GaAs, S–vacancy defect pair (SAs–VGa), charge -1, spin 1/2, about Cs symmetry, nucleus: As with 3 Ga at 2.43 to 2.47 Å, with the most spin, mean of 2 alike by PBEsol on HSE06 geometries -> ⁷⁵As nuclear quadrupole coupling constant 32.8 MHz, spin density integrated over the atom's Voronoi cell 0.188 electrons